{"formula": "barium erbium copper sulfide (BaErCuS3)", "sg": "Cmcm", "xc": "HSE06", "remark": "4f levels left out", "calculated band gap [eV]": 2.0}
{"formula": "rubidium hexafluorobismuthate (RbBiF6)", "sg": "R-3", "xc": "HSE06", "calculated band gap [eV]": 5.3}